First-principles data

Within transition-state theory on optB88-vdW//r2SCAN+rVV10, the reaction [C8H10O2Si]H* + RuO4 → [C8H10O2Si]ORuO2(OH)* at a full inhibitor layer of trimethoxy(phenyl)silane (bound by SiPh(OMe)3 + H* → SiC8H11O2* + CH4O; 2.1 per nm²), less one molecule per cell, on a-SiO₂ slab with 4.1 surface OH per nm² (1.45 nm² cell, gas at 10 Pa) (remark: not checked against measurements; a lower path may exist; one patch of a glass that a learned potential made; the reference layer relaxed to a lower form; the slab has a lower form; with estimated vibrations) is found to have an activation energy of the reaction from the adsorbed state, from the local Arrhenius slope at 250 °C of 0.98 eV, a log10 of the rate constant from the adsorbed state in s⁻¹ at 250 °C of 2.2, a lg(k_rev/s⁻¹), T = 250 °C of -4.3 and a log10 of the reactive uptake coefficient at 250 °C of -7.8. The reaction Hf(NEtMe)4 → C12H31HfN4* + H* (by C-H scission; Hf(NEtMe)4 = tetrakis(ethylmethylamido)hafnium) at a full inhibitor layer of acetic acid (bound by AcOH → C2H3O2* + ½ H2; 7.6 per nm²) on bare Ru(0001) (1.57 nm² cell, gas at 10 Pa) was studied in transition-state theory on r2SCAN+rVV10 (remark: not checked against measurements; from a constrained structure, not a true saddle; the inhibitors move aside, over an unknown barrier; with estimated vibrations), where its activation energy of the reaction from the adsorbed state, from the local Arrhenius slope at 250 °C equals 3.44 eV, its log₁₀ of the Arrhenius prefactor for the surface reaction starting from the adsorbed state, in s⁻¹, at 250 °C equals 9.7, its log10 of the rate constant from the adsorbed state in s⁻¹ at 250 °C equals -23.4 and its log10 of the reactive uptake coefficient at 250 °C equals -38.0. The reaction N-H* + HfCp(NMe2)3 → N-Hf(C5H5)(NMe2)2* + HNMe2 (HfCp(NMe2)3 = (cyclopentadienyl)tris(dimethylamido)hafnium) at a full inhibitor layer of butanoic acid (bound by nPrCOOH + NH2* → C4H7O2* + NH3; 4.3 per nm²) on amorphous Si3N4 with 4.3 NH2 and 4.3 NH per nm² (1.16 nm² cell, gas at 10 Pa) was studied in transition-state theory on rev-vdW-DF2//r2SCAN+rVV10 (remark: not checked against measurements; from a constrained structure, not a true saddle; its edge-sharing tetrahedra may be unusually reactive; one patch of a glass that a learned potential made; the slab has a lower form; with estimated vibrations), where its activation energy of the reaction from the adsorbed state, from the local Arrhenius slope at 250 °C equals 5.78 eV, its log10 of the rate constant from the adsorbed state in s⁻¹ at 250 °C equals -44.7 and its log10 of the reactive uptake coefficient at 250 °C equals -57.4.